First-principles data

Formula & Symmetry & Case & Functional & Average volume per atom [Å³/atom] \\
\hline
Mg$_3$Na$_2$P$_2$S & P4/mmm & -1.6% biaxial strain in the (001) plane & SevenNet-0 (machine-learned potential) & 19 \\